DFT results

| compound | space group | system | method | remark | result |
|---|---|---|---|---|---|
| molybdenite (MoS2) | P63/mmc, No. 194 | N-for-S substitution, 2H polytype, at the measured lattice, charge 0, C3v symmetry, local vibrational mode: the 2nd highest of 3, 2-fold degenerate | HSE06 | - | harmonic wavenumber 563 cm-1 |
| monoclinic Ga2O3 | - | Ti-for-Ga substitution, 4i Wyckoff site, 6 O neighbours, mean distance 2.00 Å | r²SCAN | this charge state isn't settled | distance from the Ti atom to its nearest neighbour, O (charge 0) 1.95 Å; displacement of the Ti atom from the lattice site (charge 0) 0.03 Å |
| fluorinated monoclinic HfO2(001), with 7.6 bridging F per nm² | - | etch step *HfF2 + HF(g) → *HfF2-F + H (on 1 O) (HF splitting its H-F bond), cell area 1.06 nm² | r2SCAN+rVV10 | not checked against measurements; the surface is metastable, as it has a lower form | reaction energy (from the separated reactants to the product) -1.67 eV |
| CoSi | P213 | Sn on Si's site | RPBE + defect scattering theory | not checked against measurements; only the initial slope, as a whole at.% may add far less | residual resistivity in the dilute limit 32.8 μΩ cm per at.% |
| hydroxylated wurtzite ZnO(10-10), with 3.0 terminal OH, 3.0 bridging OH and 3.0 H2O per nm² | - | reaction O-H* + ZrCl4 → O-ZrCl3* + HCl (first ligand exchange), 1.34 nm² cell | r2SCAN+rVV10 | not checked against measurements | reaction energy (from the separated reactants to the separated products, at the best site found) -1.15 eV |
| the sublimation 1/2 Mn2(C4H14NSi2)4(s) → MnC8H28N2Si4(g) (C4H14NSi2 has SMILES C[SiH](C)[N-][SiH](C)C) | - | molecular crystal, space group P-1, 1 formula unit per primitive cell | r2SCAN+rVV10//rev-vdW-DF2 | the same calculation in rev-vdW-DF2 missed its lab check on differences between like compounds; the crystal's bond lengths may be wrong, to judge by measurements | static sublimation energy (no vibrations) 183.6 kJ/mol; sublimation enthalpy at 298 K (estimated as the static energy minus 2RT) 178.6 kJ/mol |
| ordered Hf0.5Zr0.5O2 | P-1, No. 2 | Ti-for-Zr substitution, alloy with ordered site occupancies | r²SCAN | the spin is unsure | unpaired electrons (charge 0) 0.0; unpaired electrons (charge -1) 1; unpaired electrons (charge -2) 2; local moment on the Ti atom (charge -1, in its PAW sphere) 0.88 μB; local moment on the Ti atom (charge -2, in its PAW sphere) 1.43 μB |
| CHNH2* ⟶ CNH2* + H* at the Si-terminated (011) facet of PtSi (lattice constants b < a < c) | - | - | harmonic transition-state theory on RPBE//rev-vdW-DF2 | the surface itself rearranges | log10 of the backward rate constant in s⁻¹ (300 °C, per site at unit coverages) 1.9 |
| Si2N2O | Cmc21 | vacancy of O next to a vacancy of Si, charge -3, spin 1/2, about C1 symmetry, nucleus: O with 2 Si at 1.63 Å, 3.83 Å from the atom with the most spin | HSE06 | - | net p spin on the atom (in its PAW sphere) 0.002 electrons |
| the aqueous cleavage of the Si-F bond of Si(OSiH3)3-F (a cluster model of fluorinated SiO2) by OH⁻ | - | 3 further explicit waters, etchant at 1 mol/L, associative path | LC-ωPBE-D3(BJ)/SMD//B3LYP-D4 | this method missed its lab check | Gibbs energy of the reactant complex relative to the separated reactants (25 °C) 38.1 kJ/mol; Gibbs energy of the intermediate relative to the separated reactants (adduct, 25 °C) -21.5 kJ/mol; Gibbs energy of the second transition state relative to the separated reactants (Si-F breaks, 25 °C) -11.9 kJ/mol; Gibbs energy of the product complex relative to the separated reactants (25 °C) -30.1 kJ/mol |
| an extra Ba atom in hydrogenated amorphous silicon carbonitride (SiCN:H) with 39% H | - | charge 0, mean over cells | r²SCAN | the glass is a bond-switching model | Bader charge of Ba (at the start of migration) 1.53 e; net spin moment (at the start of migration) 0 μB; distance from Ba to its nearest atom (at the start of migration) 2.53 Å; strain energy of the glass (at the start of migration) 4.49 eV |
| gas-phase TS for WF6 + SiH(OSiH3)3 → W(Si(OSiH3)3)F5 + HF | - | singlet path; second reactant: a molecular model of a hydride; surface modeled: silica | ωB97X-D3(BJ) | - | H-F distance (forming bond) 1.15 Å; H-F Mayer bond order (forming bond) 0.40 |